According to r²SCAN on HSE06 geometries, a N–Hf defect pair (NO–HfGe) in alpha-quartz germanium dioxide (charge +1, spin 1, about C1 symmetry, nucleus: N with 1 Ge at 1.90 Å and 1 Hf at 2.35 Å, part of the defect and with the most spin) has a quadrupole coupling eQVzz/h of ¹⁴N of -3.58 MHz and a net spin on the atom (in its Voronoi cell) of 1.850 electrons. At the r²SCAN on HSE06 geometries level, Ca on Ga's site next to Sc on Ga's site in wurtzite GaN in P63mc (charge 0, spin 1/2, about C1 symmetry, nucleus: N with 3 Ga at 1.96 to 1.99 Å and 1 Ca at 2.25 Å, with the most spin) shows a quadrupole coupling eQVzz/h of ¹⁴N of 2.73 MHz and a net spin on the atom (in its Voronoi cell) of 0.642 electrons. At the r²SCAN on HSE06 geometries level, Cr on Al's site in wurtzite AlN in P63mc (charge +2, spin 1/2, about Cs symmetry, nucleus: N with 1 Cr at 1.79 Å and 3 Al at 1.97 to 2.03 Å, 1.79 Å from the atom with the most spin) shows a quadrupole coupling eQVzz/h of ¹⁴N of -0.79 MHz and a net spin on the atom (in its Voronoi cell) of -0.026 electrons. At the r²SCAN on HSE06 geometries level, N on O's site next to Sr on Hf's site in HfZrO4 in Pc (polar orthorhombic phase, Hf and Zr in alternate (001) planes, charge 0, spin 1/2, on the O site with 2 Hf and 1 Zr at a mean 2.11 Å, about C1 symmetry, nucleus: N with 1 O at 1.38 Å, 1 Hf at 2.17 Å, 1 Zr at 2.19 Å and 1 Sr at 2.70 Å, part of the defect and with the most spin) shows a quadrupole coupling eQVzz/h of ¹⁴N of -6.60 MHz and a net spin on the atom (in its Voronoi cell) of 0.732 electrons.